CoGa$_{5}$Ti(112) surface [P4/mmm] by RPBE -> RPBE adsorption energy of O -0.43 eV, ΔE_CO* (RPBE) -1.82 eV, relative adsorption energy E$_{ad}$(O) − E$_{ad}$(CO) at the RPBE level 1.38 eV